Computed values

Q: What does DFT-HSE06 give for Sr₃YTi₂O₉ (P3̄m1)?
A: The calculated band gap is 0.00 eV.

Q: What does DFT-r2SCAN give for Ca₃OSe₂ (C2/c)?
A: The elastic constant C44 is 35.7 GPa, the elastic constant C55 is 30.6 GPa, the elastic constant C66 is 23.9 GPa, the elastic constant C15 is -6.7 GPa, the elastic constant C25 is -1.3 GPa and the elastic constant C35 is 2.1 GPa.